DFT results

A vacancy of O next to interstitial H in monoclinic HfO2 in P21/c was studied in DFT-HSE06 (remark: the atom fills the vacancy), where its net spin moment (charge +1) equals 0 μB.